Q: What does rev-vdW-DF2//r2SCAN+rVV10 give for the reaction H* + H* → H2(g) (recombinative desorption) at neighbouring atoms of two dimers in one row (Si-H and Si-H) on Si(001)-(2×1)-H surface in which the nearest equivalent top-layer site not bonded to the reaction site holds one As atom (hydrogen-free arsenic atom, 2.36 nm² lateral cell) (remark: r2SCAN+rVV10 missed its lab check on barriers)?
A: The Ea is 2.09 eV, the reverse barrier from the adsorbed products is -0.07 eV and the overall energy barrier including desorption (largest rise from any state to a later one) is 2.24 eV.

Q: What does HSE06 ΔSCF give for a Hf atom (bonded to 6 O at 2.00 to 2.13 Å; 3.8 Å into the amorphous Hf0.5Zr0.5O2 from the SiO2/Hf0.5Zr0.5O2 interface nearest the channel's lower face) in a stack of Hf₀.₅Zr₀.₅O₂/SiO₂ bilayer on (001) silicon (remark: atoms' shifts narrowly missed their lab check; one small model of the interface; a final state kept from drawing electrons into an empty level; the frozen core made Hf's shifts 21% too large in test molecules)?
A: The Hf 4f binding energy shift relative to the average inside the amorphous Hf₀.₅Zr₀.₅O₂ is -0.33 eV.

Task: estimate the HSE06 ΔSCF result for an N atom (bonded to 3 Ga at 1.93 to 1.97 Å and 1 Al at 1.98 Å; 3.5 Å from the defect's centre; 0.8 Å into the GaN from the interface at the N face (000-1) of GaN) at interstitial H (charge +1; 2.3 Å into the GaN from the interface at the N face (000-1) of GaN) in a stack of Al₂O₃/GaN(0001) interface (remark: atoms' shifts narrowly missed their lab check; one small model of the interface; the glass has partly ordered).
Answer: N 1s XPS chemical shift relative to the average binding energy inside defect-free GaN 0.43 eV

Q: What does CCSD(T)//ωB97X-D3(BJ) give for the gas-phase dissociative electron attachment e⁻ + SnH2(PMe3) → SnH2⁻ + PMe3 (remark: not checked against measurements)?
A: The thermodynamic threshold (T = 0 K) is -0.02 eV.

Q: What does r2SCAN-D4/SMD//B3LYP-D4 give for the aqueous cleavage of the Si-C bond of Si(OH)3-CH2Cl (a cluster model of a low-k film, as made or after a plasma) by HF2⁻ (with 3 extra explicit water molecules and 1 M etchant, via an associative route) (remark: this method missed its lab check)?
A: The complexation free energy at 25 °C (reactant complex minus separated reactants) is -0.1 kJ mol⁻¹, the Gibbs free energy of the first transition state (Si-F bond formation and H transfer) relative to the separated reactants at 25 °C is 42.8 kJ mol⁻¹, the free energy ΔG of the reaction intermediate referenced to infinitely separated reactants (adduct, 25 °C) is 29.5 kJ mol⁻¹, the Gibbs free energy change from the separate reactants to transition state 2 (Si–C bond rupture with 3 H transfers) at 25 °C is 114.8 kJ mol⁻¹ and the Gibbs energy ΔG of the post-reactive complex relative to the reactants at infinite separation (25 °C) is -103.9 kJ mol⁻¹.

Q: What does r2SCAN+rVV10 give for the P21/c monoclinic phase of HfO₂ with La dopants at 6.25% of cation sites and charge-neutralizing O vacancies at 1.56% of sites (-2% biaxial strain relative to the polar phase's (001) plane, lowest-energy orientation for this phase, one Hf₃₀La₂O₆₃ SQS cell)?
A: The effective coordination of La atoms is 5.9, the mean bond length of lanthanum atoms is 2.341 Å, the effective coordination of Hf atoms is 6.6, the mean bond length of hafnium atoms is 2.109 Å, the effective coordination of O atoms is 3.3 and the mean bond length of oxygen atoms is 2.113 Å.

Task: estimate the r2SCAN with semicore states result for an O atom (bonded to 2 In and 1 Zn at 1.93 to 2.19 Å) in amorphous 5:1:6 indium-gallium-zinc oxide (quenched, defect-free, sample ID 3) (remark: such values missed their lab check; a learned potential made the glass).
Answer: nuclear quadrupole coupling constant C_Q of ¹⁷O 4.21 MHz

Task: estimate the ωB97M-V/SMD//B3LYP-D4 with no outer waters result for the aqueous conversion of [Mn(C2O4)(H2O)4] (octahedral, sextet, ligand bound by 2 carboxyl O) to [Mn(C2O4)(H2O)5] (pentagonal bipyramidal, sextet, ligand bound by 2 carboxyl O) (balanced by liquid water; ligand, in any protonation state: oxalate) (remark: not checked against measurements).
Answer: ΔG°(25 °C) 18.8 kJ mol⁻¹

Task: estimate the r2SCAN+rVV10 result for the reaction MoO2Cl2 → MoOCl2* + O* at a full inhibitor layer of butanethiol (bound by BuSH → C4H9S* + ½ H2; 5.7 per nm²) on Ru (0001), bare (simulation cell cross-section 1.57 nm²) (remark: the inhibitors move aside, over an unknown barrier).
Answer: TS bond length of the reacting Mo–O pair 2.34 Å, TS bond length of the reacting Mo–Ru pair 2.56 Å and TS bond length of the reacting O–Ru pair 2.06 Å

Q: What does r2SCAN+rVV10 give for a 6-atom Cu cluster on β-Si3N4(0001) with 6.0 Si-H and 6.0 NH per nm² (remark: this method missed its lab check; reactions weren't searched for, so a lower one may exist)?
A: The energy of the surface-bond-breaking configuration relative to the lowest-energy intact configuration is -0.44 eV.

Q: What does DFT-PBEsol give for β-MoNi₄ (r²SCAN geometry)?
A: The ρλ along the a axis at constant λ is 11.8 ×10⁻¹⁶ Ω m², the ρ₀λ product along c (constant mean free path approximation) is 8.93 ×10⁻¹⁶ Ω m² and the ratio λ/⟨σ⟩ of mean free path to direction-averaged conductivity (constant λ) is 10.7 ×10⁻¹⁶ Ω m².

Task: estimate the r2SCAN+rVV10 on rescaled rev-vdW-DF2 geometries result for substitutional O at the Ni site 1.7 Å below the Ni/Si-terminated NiSi(111) surface (lattice constants ordered b < a < c, oxygen displaced from the site upon relaxation) (remark: the same calculation in rev-vdW-DF2 missed its lab check on pure metals; metastable, as the impurity lies lower away from the site; reference state: a whole plane shifted sideways, so it may depend on the slab's size).
Answer: energy change on moving the impurity to this site from an equivalent site 4.0 Å below the surface -1.17 eV

Task: estimate the CCSD(T)//ωB97X-D3(BJ) result for the vapor-phase elimination of atomic Cl from WCl₆ to give WCl₅ (remark: not checked against measurements; some of this molecule's thresholds have a large triples correction).
Answer: bond dissociation energy D_0 2.06 eV

Task: estimate the r2SCAN+rVV10 result for one CO molecule in P2O5-SiO2 glass with an atomic ratio Si:P of 8:1 (model composition Si₃₂P₄O₇₄) (remark: not checked against measurements; the glass is a bond-switching model).
Answer: binding energy at the deepest site in the host (free gas as zero, negative if bound, median across 5 cells) -0.30 eV and energy of solution from the free gas into the most stable site, zero-point energy included (negative if bound, median of 5 simulation cells) -0.27 eV

Q: What does optB88-vdW//rev-vdW-DF2 give for the reaction CCHCHCCHCO* → CHCCHCHC* + CO* on Ir(111) (remark: the same calculation in rev-vdW-DF2 missed its lab check)?
A: The forward barrier Ea,fwd, referenced to the adsorbed reactant is 0.32 eV.

Task: estimate the RPBE//r2SCAN+rVV10 result for the reaction HCl(g) → HCl(surface, split or whole) on (101) surface of anatase TiO₂, initially clean, following adsorption of 2.6 HCl nm⁻² (1.16 nm^2 surface supercell) (remark: not checked against measurements).
Answer: mean ΔE_rxn from zero up to this coverage -0.46 eV and ΔEr averaged over the coverage interval starting at 1.7 nm⁻² and ending at this coverage -0.48 eV

Task: estimate the ωB97M-V//ωB97X-D3(BJ) result for the gas-phase reaction Si(CH3)3(OCH3) + Si(OH)(OSiH3)3 → Si(OH)(CH3)3 + Si(OCH3)(OSiH3)3 (second reactant: a molecular model of a lone silanol; surface modeled: silica) (remark: not checked against measurements).
Answer: ΔrH(298 K) -1.1 kJ mol⁻¹, ΔG_rxn (100 °C, 1 bar) -0.9 kJ mol⁻¹, ΔG_rxn (200 °C, 1 bar) -0.7 kJ mol⁻¹, ΔG_rxn (300 °C, 1 bar) -0.6 kJ mol⁻¹ and ΔG_rxn (400 °C, 1 bar) -0.4 kJ mol⁻¹

Q: What does r2SCAN+rVV10 give for the reaction 1/2 S2(g) → S(surface) on S adsorbed on clean Cu(111), coverage 4.6 nm⁻² (0.66 nm^2 surface supercell) (remark: this method missed its lab check)?
A: The mean ΔE_rxn from zero up to this coverage is -2.28 eV and the ΔEr averaged over the coverage interval starting at 1.5 nm⁻² and ending at this coverage is -2.27 eV.

Q: What does DFT-r2SCAN give for Al on Ga's site next to interstitial O in InGaZnO4 (P2/m) (Ga and Zn ordered in rows, charge 0, on the O site with 1 Ga at 1.94 Å and 3 In at 2.21 to 2.23 Å) (remark: such values missed their lab check)?
A: The initial-state chemical shift of the oxygen 1s binding energy for one atom 3.9 Å from the centre of the defect, referenced to the perfect lattice is 0.16 eV, the initial-state O 1s core-level binding-energy shift relative to the perfect crystal, averaged over 2 atoms 4.2 Å from the defect center is -0.20 eV and the initial-state chemical shift of the oxygen 1s binding energy for one atom 4.4 Å from the centre of the defect, referenced to the perfect lattice is -0.17 eV.

Task: estimate the ωB97M-V//PBE0-D3(BJ) result for the gas-phase reaction Hf(OiPr)4 → Hf(OH)(OiPr)3 + propene (remark: not checked against measurements).
Answer: ΔH_rxn at 298 K 66.9 kJ mol⁻¹, reaction Gibbs free energy at 298 K and 1 bar 9 kJ mol⁻¹, reaction Gibbs free energy at 500 K and 1 bar -32 kJ mol⁻¹ and reaction Gibbs free energy at 700 K and 1 bar -74 kJ mol⁻¹

Q: What does DFT-HSE06 give for LaRhIn₅ (#123) (r²SCAN geometry)?
A: The G/A (ballistic) across (001) is 0.323 ×10¹⁵ S/m², the G/A (ballistic) across (100) is 0.403 ×10¹⁵ S/m², the G/A (ballistic) across (110) is 0.435 ×10¹⁵ S/m², the G/A (ballistic) across (101) is 0.394 ×10¹⁵ S/m² and the G/A (ballistic) across (111) is 0.415 ×10¹⁵ S/m².

Q: What does r2SCAN+rVV10 give for SiH₄ adsorbed at the bare (1̄11) face of monoclinic HfO₂ (molecular adsorption, coverage 0.76 nm⁻²) (remark: at best metastable, as a reacted form is lower in r2SCAN+rVV10)?
A: The shortest bond length between an H atom of the adsorbate and an Hf atom of the surface is 2.03 Å, the shortest bond length between an Si atom of the adsorbate and an O atom of the surface is 1.73 Å and the largest Δd(Si-H) on adsorption is 0.169 Å.

Q: What does ωB97M-V/SMD//B3LYP-D4 give for the aqueous-phase hydrolysis of the Si-N linkage by water in the Si(OH)₃-NHBH₂ cluster representing SiBN (microsolvated by 3 additional waters, in pure water, associative channel) (remark: this method missed its lab check; the change with temperature is unreliable; ωB97M-V's Si-N barriers are far below those from measured etch rates)?
A: The activation free energy at 80 °C (largest rise from the reactants or any earlier minimum) is 122.0 kJ mol⁻¹, the log₁₀(k_TST/s⁻¹) per bond (pure H₂O, 80 °C) is -5.2, the activation free energy at 160 °C (largest rise from the reactants or any earlier minimum) is 136.9 kJ mol⁻¹ and the log₁₀(k_TST/s⁻¹) per bond (pure H₂O, 160 °C) is -3.5.

Task: estimate the LAK + defect scattering theory result for the Bᵢ defect in VSi₂ (#180) (remark: not checked against measurements; only the initial slope, as a whole at.% may add far less).
Answer: direction-averaged residual resistivity per atomic percent in the dilute limit 43.7 μΩ cm per at.%